formula; functional; remark; lowest hopping diffusion barrier [eV]; activation barrier for atomic exchange between the adatom and the surface layer [eV]
a single Au adatom on Al(111) under 3% of biaxial compression; PBEsol; not checked against measurements; 0.094; 0.529